Calculated properties

When Ru(CO)$_{2}$* → Ru(CO)* + CO* on Ru(0001) is calculated with optB88-vdW//rev-vdW-DF2 (remark: the same calculation in rev-vdW-DF2 missed its lab check), the activation barrier from the adsorbed reactant is 0.33 eV.
When Al_4 cluster on monolayer WSe$_{2}$ (lowest form found, unreacted with the surface) is calculated with r²SCAN+rVV10 (remark: this method missed its lab check; the program warned about an electronic state), the binding energy per atom against isolated adatoms (positive if bound) is 1.02 eV and the energy to detach one atom as an isolated adatom is 1.89 eV.
We ran rev-vdW-DF2 on IrCl(CO)* on Si-terminated IrSi(011) (setting with b < a < c) (remark: this method missed its lab check; some starts fell apart, so it may be short-lived) and found that its formation energy (against Ir(s), CH4(g), H2O(g), HCl(g) and H2(g)) is 0.43 eV.
When an isolated neutral Ne–Ga atom pair (lowest electronic state found, head-on collision, by centre-of-mass energy) is calculated with scalar-relativistic MP2 (remark: not checked against measurements), the distance of closest approach (at 1 eV) is 1.977 Å, the distance of closest approach (at 3 eV) is 1.649 Å, the distance of closest approach (at 10 eV) is 1.338 Å, the distance of closest approach (at 30 eV) is 1.098 Å, the distance of closest approach (at 100 eV) is 0.859 Å and the distance of closest approach (at 1000 eV) is 0.424 Å.
We ran HSE06 on r²SCAN geometries on an O atom (neighbours Ga at 1.81 Å (which has 3 O), Ga at 1.86 Å (4 O), Zn at 2.13 Å (4 O); 3.41 Å from the defect) at an O vacancy (charge +1; the missing O was bonded to 2 Ga and 1 Zn; nearest metals Ga at 1.8 Å, Ga at 1.8 Å, Zn at 2.1 Å, Zn at 2.9 Å and Zn at 3.6 Å) in low-density amorphous InGaZnO$_{4}$ (5.24 g/cm³) (remark: not checked against measurements; a learned potential made the glass; the structure isn't a minimum in HSE06; this form is never the stable one in HSE06) and found that its isotropic ¹⁷O hyperfine coupling is -31.3 MHz, its principal ¹⁷O hyperfine value (smallest in size) is -19.6 MHz, its principal ¹⁷O hyperfine value (middle in size) is -20.1 MHz and its principal ¹⁷O hyperfine value (largest in size) is -54.1 MHz.
We ran r2SCAN on ScRuSi (P-62m) (r2SCAN structure) and found that its product ρλ of resistivity and mean free path (constant mean free path, along a) is 198 ×10⁻¹⁶ Ω m², its product ρλ of resistivity and mean free path (constant mean free path, along c) is 13.6 ×10⁻¹⁶ Ω m² and its product ρλ of resistivity and mean free path (constant mean free path, from the conductivity's mean over directions) is 35.8 ×10⁻¹⁶ Ω m².
We ran r2SCAN on Mo at the Rh(111)/α-quartz SiO$_{2}$(0001) coincidence interface with O-terminated SiO$_{2}$ (substituting for Rh 0.4 Å from the interface plane, one solute atom per 0.81 nm², matched at 13:4 surface cells, rotated by 13.9°, SiO2 strained by -1.5% and -1.5%) (remark: not checked against measurements; an idealized interface, with no sites tried inside the SiO2) and found that its segregation energy from a substitutional site in bulk Rh (negative if bound) is -0.25 eV.
We ran DD-PBE0 on V_O in a-In-Ga-Zn-O (In:Ga:Zn = 5:1:3) (Fermi level at the conduction band minimum, against ½O2) (remark: a learned potential made the glass; not checked against measurements) and found that its standard deviation over sites of the formation energy (charge +2) is 0.56 eV.
We ran RPBE + harmonic transition-state theory on rescaled rev-vdW-DF2 geometries and vibrations on H migration at Rh(111) (toward the bulk) (1.8 H atoms/nm², from its most stable site on the surface to that up to 2.15 Å deep, no tunneling) and found that its log10 of the rate constant in s⁻¹ (200 °C) is 5.2, its log10 of the rate constant in s⁻¹ (300 °C) is 6.6 and its log10 of the rate constant in s⁻¹ (400 °C) is 7.5.
When a 3-layer stack of H-MoTe2 in AbA BcB AbA stacking (sites lettered from the bottom, anions in capitals, doped by two symmetric gates, carriers at 300 K, atoms held fixed) is calculated with rev-vdW-DF2 with spin-orbit coupling (remark: not checked against measurements), the share of the carriers on layer 1 from the bottom with 0.3×10¹³ holes per cm² is 0.15, the share of the carriers on layer 2 from the bottom with 0.3×10¹³ holes per cm² is 0.71, the share of the carriers on layer 3 from the bottom with 0.3×10¹³ holes per cm² is 0.15, the share of the carriers on layer 1 from the bottom with 0.3×10¹³ electrons per cm² is 0.30, the share of the carriers on layer 2 from the bottom with 0.3×10¹³ electrons per cm² is 0.39 and the share of the carriers on layer 3 from the bottom with 0.3×10¹³ electrons per cm² is 0.30.
We ran transition-state theory on HSE06-D3(BJ)//r²SCAN+rVV10 with a ωB97M-V cluster correction on the reaction N-H* + SiHCl3 → N-SiCl3* + H2 (first ligand exchange) on β-Si$_{3}$N$_{4}$(0001) surface with 6.0 NH$_{2}$/nm² and 6.0 NH/nm² (1.50 nm² cell) (remark: r2SCAN+rVV10 missed its lab check on barriers) and found that its log10 of the rate of crossing the barrier in s⁻¹ (from the gas at 1 Torr, per free site, 100 °C) is -9.5, its log10 of the rate of crossing the barrier in s⁻¹ (from the gas at 1 Torr, per free site, 200 °C) is -7.5, its log10 of the rate of crossing the barrier in s⁻¹ (from the gas at 1 Torr, per free site, 300 °C) is -6.1, its log10 of the rate of crossing the barrier in s⁻¹ (from the gas at 1 Torr, per free site, 400 °C) is -5.1, its log10 of the rate constant of crossing the barrier in s⁻¹ (from the adsorbed state, 100 °C) is -6.6 and its log10 of the rate constant of crossing the barrier in s⁻¹ (from the adsorbed state, 200 °C) is -2.7.
When gaseous Ru(CO)3(PF3)⁻ (doublet, anion of: tricarbonyl(trifluorophosphine)ruthenium) is calculated with ωB97X-D3(BJ), the Hirshfeld spin population on the trifluorophosphine ligand is 0.08.